Simulation summary

Compound & Case & Method & Remark & Result \\
\hline
amorphous GaZnO_x (Ga/Zn = 1/1) & O atom (bonded to 1 Ga and 3 Zn at 1.85 to 2.12 Å), defect-free, melt-quenched sample 8 & HSE06 on r2SCAN geometries & such values missed their lab check; a learned potential made the glass; the sign means little, as η is near 1 & ¹⁷O QCC (C_Q) 2.57 MHz \\
amorphous InGaZnO_x (In/Ga/Zn molar ratio 1/3/2) & O atom (bonded to 2 In and 2 Zn; 3.75 Å from the defect) at interstitial H (charge -1; as a hydroxyl; nearest metals Ga at 2.3 Å, Zn at 2.4 Å, Zn at 2.7 Å, In at 2.8 Å and Ga at 2.8 Å) & HSE06 on r2SCAN geometries & such values missed their lab check; a learned potential made the glass; metals trap two of the electrons, and in HSE06 such forms are almost never as stable as charge +1; includes a lasting rearrangement of the glass; the sign means little, as η is near 1 & ¹⁷O QCC (C_Q) -1.86 MHz \\
amorphous In-Zn oxide (In:Zn = 1:2) & O atom (bonded to 1 In and 3 Zn; 3.93 Å from the defect) at an O vacancy holding two H (charge +2; as one H on metal and a hydroxyl; the missing O was bonded to 1 In and 3 Zn; nearest metals Zn at 1.9 Å, Zn at 2.0 Å, In at 2.2 Å, Zn at 2.2 Å and Zn at 2.8 Å) & r2SCAN & such values missed their lab check; a learned potential made the glass & ¹⁷O QCC (C_Q) 2.34 MHz; EFG asymmetry parameter η 0.89 \\
amorphous GaZnO_x (Ga/Zn = 5/1) & O atom (bonded to 3 Ga; 3.79 Å from the defect) at an O vacancy holding one H (charge +1; as H on metal; the missing O was bonded to 3 Ga; nearest metals Ga at 1.8 Å, Ga at 1.8 Å, Ga at 2.0 Å, Zn at 2.9 Å and Ga at 3.0 Å) & r2SCAN & such values missed their lab check; a learned potential made the glass & ¹⁷O QCC (C_Q) 5.45 MHz; EFG asymmetry parameter η 0.87 \\
amorphous InGaO_x (In/Ga = 2/1) & O atom (bonded to 4 In; 3.44 Å from the defect) at an O vacancy (charge 0; the missing O was bonded to 1 In and 2 Ga; nearest metals In at 1.5 Å, Ga at 1.9 Å, In at 3.2 Å, Ga at 3.2 Å and Ga at 3.4 Å) & r2SCAN & such values missed their lab check; a learned potential made the glass; includes a lasting rearrangement of the glass & ¹⁷O QCC (C_Q) 0.80 MHz; EFG asymmetry parameter η 0.61 \\
amorphous InGaZnO_x (In/Ga/Zn molar ratio 2/3/1) & O atom (bonded to 2 In and 2 Ga; to 1 In and 2 Ga without the defect; 3.08 Å from the defect) at interstitial H (charge -1; as a hydroxyl; nearest metals In at 2.6 Å, In at 2.7 Å, In at 2.7 Å, In at 2.8 Å and In at 2.9 Å) & HSE06 on r2SCAN geometries & such values missed their lab check; a learned potential made the glass; it may ionize in a larger cell; metals trap two of the electrons, and in HSE06 such forms are almost never as stable as charge +1; includes a lasting rearrangement of the glass & ¹⁷O QCC (C_Q) 3.49 MHz \\
amorphous In-Ga oxide (In:Ga = 1:2) & O atom (bonded to 1 In and 2 Ga; to 1 In and 3 Ga without the defect; 2.74 Å from the defect) at interstitial H (charge +1; as a hydroxyl; nearest metals Ga at 2.5 Å, In at 2.6 Å, Ga at 2.6 Å, In at 2.7 Å and In at 2.9 Å) & HSE06 on r2SCAN geometries & such values missed their lab check; a learned potential made the glass & ¹⁷O QCC (C_Q) 4.96 MHz \\
amorphous Ga2O3 & O atom (bonded to 3 Ga at 1.85 to 1.95 Å), defect-free, quenched sample 5 & r2SCAN & such values missed their lab check; a learned potential made the glass & ¹⁷O QCC (C_Q) 4.89 MHz; EFG asymmetry parameter η 0.80 \\
non-crystalline InGaZnO$_4$ formed by cooling at 3 kelvin per picosecond & O atom (bonded to 1 In, 2 Ga and 1 Zn at 1.92 to 2.28 Å), defect-free, melt-quenched sample 6 & r2SCAN & such values missed their lab check; a learned potential made the glass & ¹⁷O QCC (C_Q) 2.71 MHz; EFG asymmetry parameter η 0.12 \\
glassy In$_2$O$_3$ & O atom (bonded to 4 In; 2.59 Å from the defect) at interstitial H (charge -1; as H on metal; nearest metals In at 1.9 Å, In at 2.0 Å, In at 2.9 Å, In at 3.3 Å and In at 3.4 Å) & r2SCAN & such values missed their lab check; a learned potential made the glass; the structure isn't a minimum in HSE06; usually not the lowest form at this charge & ¹⁷O QCC (C_Q) 2.57 MHz; EFG asymmetry parameter η 0.35 \\
amorphous GaZnO_x (Ga/Zn = 1/2) & O atom (bonded to 1 Ga and 3 Zn; 3.02 Å from the defect) at an O vacancy (charge 0; the missing O was bonded to 1 Ga and 2 Zn; nearest metals Zn at 1.3 Å, Ga at 1.6 Å, Zn at 1.7 Å, Zn at 3.4 Å and Ga at 3.5 Å) & r2SCAN & such values missed their lab check; a learned potential made the glass & ¹⁷O QCC (C_Q) 2.89 MHz; EFG asymmetry parameter η 0.52 \\
amorphous InGaZnO_x (In/Ga/Zn molar ratio 5/1/6) & O atom (bonded to 1 In and 3 Zn; 3.39 Å from the defect) at interstitial H (charge +1; as a hydroxyl; nearest metals In at 2.6 Å, In at 2.7 Å, In at 2.7 Å, Zn at 2.9 Å and Ga at 2.9 Å) & r2SCAN & such values missed their lab check; a learned potential made the glass; includes a lasting rearrangement of the glass; the sign means little, as η is near 1 & ¹⁷O QCC (C_Q) -2.09 MHz; EFG asymmetry parameter η 0.97 \\
amorphous In-Ga-Zn oxide (In:Ga:Zn = 3:2:1) & O atom (bonded to 2 In and 2 Ga at 1.90 to 2.27 Å), defect-free, quenched sample 3 & HSE06 on r2SCAN geometries & such values missed their lab check; a learned potential made the glass; the sign means little, as η is near 1 & ¹⁷O QCC (C_Q) 3.13 MHz \\
amorphous GaZnO_x (Ga/Zn = 1/5) & O atom (bonded to 2 Ga and 1 Zn; 3.00 Å from the defect) at an O vacancy with one H 2.3 Å away (charge -1; as H on metal; the missing O was bonded to 2 Ga and 1 Zn; the metals nearest to the vacant site are Ga at 1.6 Å, Ga at 1.8 Å, Zn at 2.5 Å, Zn at 2.9 Å and Zn at 3.3 Å) & LAK on r2SCAN geometries & such values missed their lab check; a learned potential made the glass; metals trap two of the electrons, and in HSE06 such forms are almost never as stable as charge +1 & ¹⁷O QCC (C_Q) -3.37 MHz \\
amorphous InGaZnO_x (In/Ga/Zn molar ratio 1/1/2) & O atom (bonded to 1 Ga and 2 Zn; 2.91 Å from the defect) at an O vacancy holding one H (charge +1; as H on metal; the missing O was bonded to 2 Ga and 1 Zn; nearest metals Ga at 1.8 Å, Zn at 2.2 Å, Ga at 2.9 Å, Zn at 3.1 Å and Zn at 3.2 Å) & HSE06 on r2SCAN geometries & such values missed their lab check; a learned potential made the glass; includes a lasting rearrangement of the glass; the sign means little, as η is near 1 & ¹⁷O QCC (C_Q) 5.37 MHz \\
amorphous InGaZnO_x (In/Ga/Zn molar ratio 1/3/6) & O atom (bonded to 1 In and 3 Zn; 3.86 Å from the defect) at interstitial H (charge +1; as a hydroxyl; nearest metals Zn at 2.3 Å, Zn at 2.4 Å, Zn at 2.5 Å, Ga at 2.8 Å and Zn at 2.8 Å) & LAK on r2SCAN geometries & such values missed their lab check; a learned potential made the glass & ¹⁷O QCC (C_Q) -1.58 MHz \\
amorphous InGaZnO_x (In/Ga/Zn molar ratio 1/4/1) & O atom (bonded to 3 Ga; 2.59 Å from the defect) at an O vacancy holding one H (charge -1; as H on metal; the missing O was bonded to 1 In and 3 Ga; nearest metals Ga at 1.8 Å, Ga at 2.0 Å, In at 2.5 Å, Ga at 2.5 Å and Ga at 3.1 Å) & HSE06 on r2SCAN geometries & such values missed their lab check; a learned potential made the glass; metals trap two of the electrons, and in HSE06 such forms are almost never as stable as charge +1 & ¹⁷O QCC (C_Q) 5.38 MHz \\
amorphous InGaZnO_x (In/Ga/Zn molar ratio 2/1/3) & O atom (bonded to 1 In, 1 Ga and 1 Zn; 2.72 Å from the defect) at interstitial H (charge -1; as H on metal; nearest metals Zn at 1.7 Å, Zn at 1.8 Å, Zn at 1.9 Å, Ga at 3.5 Å and In at 3.5 Å) & HSE06 on r2SCAN geometries & such values missed their lab check; a learned potential made the glass; usually not the lowest form at this charge; includes a lasting rearrangement of the glass & ¹⁷O QCC (C_Q) 5.99 MHz \\
amorphous InZnO_x (In/Zn = 2/1) & O atom (bonded to 3 In at 2.13 to 2.17 Å), defect-free, melt-quenched sample 5 & HSE06 on r2SCAN geometries & such values missed their lab check; a learned potential made the glass & ¹⁷O QCC (C_Q) 4.79 MHz \\
amorphous InGaZnO_x (In/Ga/Zn molar ratio 1/2/1) & O atom (bonded to 1 In and 2 Ga; 2.89 Å from the defect) at an O vacancy holding one H (charge -1; as H on metal; the missing O was bonded to 2 In and 1 Ga; nearest metals Zn at 1.6 Å, Ga at 1.7 Å, In at 2.3 Å, In at 2.5 Å and In at 3.7 Å) & r2SCAN & such values missed their lab check; a learned potential made the glass; metals trap two of the electrons, and in HSE06 such forms are almost never as stable as charge +1 & ¹⁷O QCC (C_Q) 5.84 MHz; EFG asymmetry parameter η 0.73 \\
amorphous InGaO_x (In/Ga = 1/5) & O atom (bonded to 3 Ga; 3.02 Å from the defect) at an O vacancy holding one H (charge -1; as H on metal; the missing O was bonded to 3 Ga; nearest metals Ga at 1.9 Å, Ga at 2.1 Å, Ga at 2.2 Å, Ga at 3.2 Å and Ga at 3.3 Å) & LAK on r2SCAN geometries & such values missed their lab check; a learned potential made the glass; metals trap two of the electrons, and in HSE06 such forms are almost never as stable as charge +1 & ¹⁷O QCC (C_Q) 4.60 MHz \\
amorphous InGaZnO_x (In/Ga/Zn molar ratio 2/1/2) & O atom (bonded to 1 Ga and 2 Zn; to 1 In, 1 Ga and 2 Zn without the defect; 3.36 Å from the defect) at an O vacancy holding two H (charge +2; as one H on metal and a hydroxyl; the missing O was bonded to 2 In and 1 Zn; nearest metals In at 1.8 Å, Zn at 2.5 Å, Zn at 2.7 Å, In at 2.8 Å and Zn at 3.2 Å) & LAK on r2SCAN geometries & such values missed their lab check; a learned potential made the glass; the structure isn't a minimum in HSE06; includes a lasting rearrangement of the glass & ¹⁷O QCC (C_Q) 2.96 MHz \\
amorphous In-Ga oxide (In:Ga = 1:1) & O atom (bonded to 2 In and 1 Ga at 1.86 to 2.11 Å), defect-free, quenched sample 8 & r2SCAN & such values missed their lab check; a learned potential made the glass & ¹⁷O QCC (C_Q) 4.81 MHz; EFG asymmetry parameter η 0.19 \\
amorphous InGaZnO_x (In/Ga/Zn molar ratio 3/1/1) & O atom (bonded to 3 In and 1 Zn; 2.99 Å from the defect) at an O vacancy (charge +2; the missing O was bonded to 1 In and 2 Ga; nearest metals Ga at 2.1 Å, Ga at 2.2 Å, In at 2.8 Å, In at 3.4 Å and In at 3.5 Å) & r2SCAN & such values missed their lab check; a learned potential made the glass & ¹⁷O QCC (C_Q) 3.76 MHz; EFG asymmetry parameter η 0.09 \\